Calculated properties

Compound & Symmetry & Case & Functional & Result \\
\hline
2H-SnS2 & - & +0.8% uniaxial strain parallel to [11-20] & r²SCAN+D3(BJ) & E_strain 0.532 meV per atom; uniaxial stress (tension positive) 0.959 GPa \\
tetragonal Ag2AlBS4 & I-4, tetragonal & +1.5% biaxial strain in (001), no Poisson relaxation & optB88-vdW & E_strain 4.525 meV per atom; mean biaxial stress (tension positive) 2.361 GPa \\
Sn2Si3Ge5 & R3m & +0.75% shear strain between [0001] and [1-100] & GFN1-xTB (tight binding) & E_strain 0.114 meV per atom; shearing stress (τ) 0.191 GPa \\
cubic CsCdCl3 & - & +1.5% (001) biaxial strain & DFT-r2SCAN & E_strain 2.277 meV per atom; mean biaxial stress (tension positive) 0.986 GPa \\
tetragonal Ag2HgGeTe4 & I-4, tetragonal & -0.75% (001) biaxial strain & DFT-r2SCAN & E_strain 0.437 meV per atom; mean biaxial stress (tension positive) -0.300 GPa \\
CuAl2-type FeGe2 & - & +0.8% (110) biaxial strain & SevenNet-0 (machine-learned potential) & E_strain 0.515 meV per atom; mean biaxial stress (tension positive) 0.641 GPa \\
orthorhombic HRhS2 & Pmn21, orthorhombic & +1% (010) biaxial strain & rVV10 & E_strain 1.594 meV per atom; mean biaxial stress (tension positive) 1.556 GPa \\
ZnO & F-43m & +2.25% shear strain between [001] and [110] & PBEsol+D3(BJ) & E_strain 1.150 meV per atom; shearing stress (τ) 1.379 GPa \\
monoclinic In4N2PAs & Pm, monoclinic & strained +2.25% in shear between [010] and [001] & PET-OMAD-S (machine-learned potential) & E_strain 1.071 meV per atom; shearing stress (τ) 0.713 GPa \\
Si4C3Ge & I-42m & +0.8% uniaxial strain along [001] & DFT-PBEsol & E_strain 0.529 meV per atom; uniaxial stress (tension positive) 1.761 GPa \\
AgHg2GaTe4 & I-42m & +2.4% biaxial strain in the (001) plane & BEEF-vdW & E_strain 3.841 meV per atom; mean biaxial stress (tension positive) 0.725 GPa \\
tetragonal ZnIn2Se4 & P-42m, tetragonal & -2% (001) biaxial strain & vdW-DF3-opt1 & E_strain 3.859 meV per atom; mean biaxial stress (tension positive) -1.107 GPa \\